Formula, Symmetry, System, Theory, Result
monoclinic WLuO₄, "P2/c, no. 13", absolute temperature 300 K, r²SCAN+U, lattice thermal conductivity 6.6 W/(m K); isotopically pure lattice thermal conductivity 6.6 W/(m K); lattice thermal conductivity in 100 nm grains 4.4 W/(m K); lattice thermal diffusivity 2.5 mm²/s; isochoric heat capacity 2.69 MJ/(m³ K); heat capacity weighted anharmonic linewidth percent of frequency 2.1
monoclinic AgLaSe₂, "P2₁/c, no. 14", -, r²SCAN+rVV10, mean phonon frequency (Ag) 88 cm-1; mean phonon frequency (La) 100 cm-1; mean phonon frequency (Se) 135 cm-1
monoclinic PdTa₂S₆, "C2/m, no. 12", -, HSE06 + SOC, "undoped Seebeck coefficient (third, 300 K) 297 μV/K; undoped Seebeck coefficient (third, 600 K) 37 μV/K; undoped Seebeck coefficient (third, 900 K) -79 μV/K"
Mg3MoN4, C2/m, -, DFT (r2SCAN), electron Frohlich coupling 1.85; electron polaron binding 153 meV; electron polaron mass 2.5 m_e; hole Frohlich coupling 1.39; hole polaron binding 114 meV; hole polaron mass 1.3 m_e